First-principles data

Task: estimate the CCSD(T)//PBE0-D3(BJ) result for the gas-phase reaction SbI3 + HF → SbFI2 + HI (remark: not checked against measurements).
Answer: ΔH_rxn at 298 K 46.5 kJ mol⁻¹

Task: estimate the CCSD(T)//ωB97X-D3(BJ) result for the gas-phase protolysis CuCl + (CH3)3CNH2 → Cu((CH3)3CNH) + HCl (remark: the same calculation in ωB97M-V missed its lab check on transition metals' reaction enthalpies).
Answer: ΔrH(298 K) 124.8 kJ mol⁻¹

Task: estimate the ωB97M-V//PBE0-D3(BJ) result for the gas-phase reaction cyclo[C(CH3)(SiH3)CHCHCHCH] → cyclo[C(CH2)CHCHCHCH] + SiH4 (remark: not checked against measurements).
Answer: ΔrH(298 K) 116.9 kJ mol⁻¹

Q: What does ωB97M-V//PBE0-D3(BJ) give for the gas-phase reaction Al(N(CH3)2)2(acac) → Al(N(CH3)2)2(CH3) + CH3C(O)CHCO (acac: acetylacetonate) (remark: not checked against measurements)?
A: The ΔrH(298 K) is 332.4 kJ mol⁻¹.